First-principles data

| Formula | Space group | Theory | Result |
|---|---|---|---|
| TiW2SiB4 | Pmmm | DFT-PBE | total magnetic moment per atom 0.0 μB/atom |
| tetragonal MgBaAsF | No. 129 | hybrid DFT (HSE06) | calculated band gap 2.2 eV |